Simulation summary

| crystal | symmetry | case | theory | remark | result |
|---|---|---|---|---|---|
| YScMn2CSi2 | No. 8 | - | vdW-DF | - | density of states within about 0.4 eV of the Fermi level 0.640 states/eV per atom; spin polarisation near the Fermi level 4.29 %; largest spin moment on one atom 1.176 μB |
| Mg4La2PtPd | Amm2 | Lu substituting for La (next to 10 Mg and 3 Pd), 1 in 6 | HISS | - | density of states within about 0.4 eV of the Fermi level 0.441 states/eV per atom |
| Ti5Al2CN2 | No. 166 | point defect V_N⁰, calculated in a cell of 40 atoms | HSE06 | - | density of states within about 0.4 eV of the Fermi level 0.335 states/eV per atom |
| HfRh4Zn2Al | P4/mmm | - | r²SCAN+SOC | - | density of states within about 0.4 eV of the Fermi level 0.234 states/eV per atom |
| Pt2Pd8Sn | P-1 | - | r²SCAN+SOC | - | density of states within about 0.4 eV of the Fermi level 1.065 states/eV per atom |
| TiCu2Al3 | No. 6 | point defect V_Cu⁰ (9-fold site), calculated in a cell of 24 atoms | LDA | - | density of states within about 0.4 eV of the Fermi level 0.473 states/eV per atom |
| Zr3Pd4P4 | No. 71 | point defect Te_P (8-fold site), 1-in-12 replacement | r²SCAN+SOC | - | density of states within about 0.4 eV of the Fermi level 0.375 states/eV per atom |
| Ba2InGa3Ge4 | No. 115 | point defect Zn_In, 1-in-4 replacement | r²SCAN | - | density of states within about 0.4 eV of the Fermi level 0.294 states/eV per atom |
| Pd3Al | No. 127 | point defect Ga_Al, 1-in-8 replacement | HISS | - | density of states within about 0.4 eV of the Fermi level 0.267 states/eV per atom |
| ScHfPt4Si2 | Amm2 | Ge substituting for Si (next to 3 Hf and 6 Pt), 25% Ge | WC | - | density of states within about 0.4 eV of the Fermi level 0.354 states/eV per atom |
| Ti2VSi2Ge | No. 65 | neutral vanadium antisite on the Ge site, calculated in a cell of 36 atoms | LDA | - | density of states within about 0.4 eV of the Fermi level 0.782 states/eV per atom |
| Sc2SbS | R-3m | - | PBEsol | - | density of states within about 0.4 eV of the Fermi level 0.465 states/eV per atom |
| Pt5SSe4Te5 | No. 156 | point defect Br_Se (site 4 of 4), 1-in-12 replacement | HISS | - | density of states within about 0.4 eV of the Fermi level 0.278 states/eV per atom |
| Zr3TiSeTe7 | No. 156 | point defect V_Zr⁰ (site 3 of 3), calculated in a cell of 36 atoms | r²SCAN+D3(BJ) | - | density of states within about 0.4 eV of the Fermi level 0.425 states/eV per atom |
| Ti5Ru8Al3 | P2/m | Cd substituting for Al (site 2 of 2), 1 in 6 | r²SCAN | - | density of states within about 0.4 eV of the Fermi level 0.446 states/eV per atom |
| NbCr2W2 | No. 8 | - | HSE06 | - | density of states within about 0.4 eV of the Fermi level 0.400 states/eV per atom |
| Ti3InN | No. 65 | point defect B_N, 1-in-6 replacement | vdW-DF2 | - | density of states within about 0.4 eV of the Fermi level 0.721 states/eV per atom |
| BaMnGa2Ge | No. 10 | point defect In_Ga, 1-in-12 replacement | PBEsol | - | density of states within about 0.4 eV of the Fermi level 0.386 states/eV per atom |
| AuCuSn2 | No. 2 | point defect Sb_Sn (site 3 of 3), 1-in-12 replacement | optPBE-vdW | - | density of states within about 0.4 eV of the Fermi level 0.378 states/eV per atom |
| Heusler TiCu2In | - | point defect Ti_In⁰, calculated in a cell of 32 atoms | PBEsol | - | density of states within about 0.4 eV of the Fermi level 0.601 states/eV per atom |
| CrSi2-type NbGe2 | - | point defect W_Nb, 1-in-9 replacement | r²SCAN | - | density of states within about 0.4 eV of the Fermi level 0.330 states/eV per atom |
| La2FeZnC | P4/mmm | - | PBEsol | - | density of states within about 0.4 eV of the Fermi level 0.720 states/eV per atom |
| Ca4Ti4O11 | No. 6 | point defect Li_i⁰, calculated in a cell of 38 atoms | SOGGA11 | - | density of states within about 0.4 eV of the Fermi level 0.287 states/eV per atom; net spin moment of the cell 0.000 μB; largest spin moment on one atom 0.000 μB |
| D022 VAl3 | - | point defect Co_Al (site 2 of 2), 1-in-27 replacement | r²SCAN | doubtful: the average over energy may be far from the value at the Fermi level itself, and can even change the other way | density of states within about 0.4 eV of the Fermi level 0.323 states/eV per atom |